formula, case, functional, remark, "binding energy (positive if bound) relative to interstitial H 5.0 Å into the amorphous InGaZnO4, Fermi level at mid-gap of amorphous InGaZnO4 [eV]", "binding energy versus interstitial H 5.0 Å into amorphous InGaZnO4, positive if bound, n-type limit with E_F at the a-InGaZnO4 CBM [eV]"
N on O's site with added H near the interface of amorphous SiO2 on amorphous InGaZnO4 (model 2), 3.5 Å into the amorphous InGaZnO4 from interface 2, r2SCAN, one site in one model; not checked against measurements, 0.83, 0.83